First-principles data

| crystal | symmetry | theory | result |
|---|---|---|---|
| Hf5Ga3S | P63/mcm | DFT-r2SCAN | electrons per atom (filled shells, S 3p) 4.4; band centre from the Fermi level (filled shells, S 3p) -5.98 eV |
| Ni₂Fe₃P₆TeO₂₄ | R3 | r2SCAN+U | electrons per atom (filled shells, Ni 3d) 8.2; band centre from the valence band top (filled shells, Ni 3d) -3.61 eV; electrons per atom (filled shells, Fe 3d) 5.6; band centre from the valence band top (filled shells, Fe 3d) -6.38 eV; electrons per atom (filled shells, P 3p) 1.0; band centre from the valence band top (filled shells, P 3p) -5.91 eV |
| C₄H₄CuO₆ | P2₁2₁2 | r2SCAN+rVV10 | electrons per atom (filled shells, O 2p) 4.7; band centre from the valence band top (filled shells, O 2p) -4.62 eV |
| HfTiSnC | P6̄m2 | DFT-r2SCAN | electrons per atom (filled shells, Hf 5d) 3.1; electrons per atom (filled shells, Ti 3d) 2.8; band centre from the Fermi level (filled shells, Ti 3d) -2.57 eV; electrons per atom (filled shells, Sn 5s) 1.4; band centre from the Fermi level (filled shells, Sn 5s) -7.84 eV; electrons per atom (filled shells, Sn 5p) 2.8 |
| Au₆SnSb₂ | Fdd2 | DFT-r2SCAN | electrons per atom (filled shells, Sb 5s) 1.8; band centre from the Fermi level (filled shells, Sb 5s) -9.58 eV; electrons per atom (filled shells, Sb 5p) 3.5; band centre from the Fermi level (filled shells, Sb 5p) -3.80 eV |
| Rh5PtGa4 | P4/mmm | DFT-r2SCAN | electrons per atom (filled shells, Ga 4p) 2.0; band centre from the Fermi level (filled shells, Ga 4p) -4.72 eV |
| Sc2MnGa3 | Fmmm | DFT-r2SCAN | electrons per atom (filled shells, Ga 4p) 2.5; band centre from the Fermi level (filled shells, Ga 4p) -3.07 eV |
| Mo₂SiP | Imm2 | DFT-r2SCAN | electrons per atom (filled shells, Mo 4d) 5.5; band centre from the Fermi level (filled shells, Mo 4d) -3.13 eV; electrons per atom (filled shells, Si 3p) 2.6; band centre from the Fermi level (filled shells, Si 3p) -3.78 eV; electrons per atom (filled shells, P 3p) 3.4; band centre from the Fermi level (filled shells, P 3p) -4.83 eV |
| KSbSiS₄ | P2₁/c | r2SCAN+rVV10 | electrons per atom (filled shells, S 3p) 4.7; band centre from the valence band top (filled shells, S 3p) -2.28 eV |
| Ba₂SrSbN | P4/mmm | r2SCAN+rVV10 | electrons per atom (filled shells, Ba 5p) 6.0; band centre from the Fermi level (filled shells, Ba 5p) -13.52 eV; electrons per atom (filled shells, Sb 5s) 1.8; band centre from the Fermi level (filled shells, Sb 5s) -8.64 eV; electrons per atom (filled shells, Sb 5p) 4.8; band centre from the Fermi level (filled shells, Sb 5p) -1.85 eV |
| C₁₈H₁₂CuS₁₂ | P1̄ | r2SCAN+rVV10 | electrons per atom (filled shells, Cu 3d) 9.5; band centre from the Fermi level (filled shells, Cu 3d) -3.39 eV; electrons per atom (filled shells, C 2p) 3.1; electrons per atom (filled shells, H 1s) 0.7; band centre from the Fermi level (filled shells, H 1s) -6.31 eV; electrons per atom (filled shells, S 3p) 4.0 |
| C₂₂H₁₂S₄ | P1̄ | r2SCAN+rVV10 | electrons per atom (filled shells, C 2p) 3.1; electrons per atom (filled shells, H 1s) 0.7; band centre from the valence band top (filled shells, H 1s) -7.06 eV; electrons per atom (filled shells, S 3p) 3.9; band centre from the valence band top (filled shells, S 3p) -4.89 eV |